DFT results

## Fe3SnSe2 in P63/mmc
rVV10 results
elastic constant C$_{44}$: 12.32 GPa
Poisson's ratio from the Hill-averaged bulk and shear moduli: 0.332

## rhombohedral Cd$_6$ZnS$_2$Se$_5$ in R3m
Stillinger-Weber (force field) results
elastic constant C$_{44}$: 29.31 GPa
Poisson's ratio from the Hill-averaged bulk and shear moduli: 0.258
polycrystalline longitudinal elastic wave velocity v$_l$: 4.320 km/s
polycrystalline transverse sound velocity: 2.466 km/s
θ$_D$^el: 275.1 K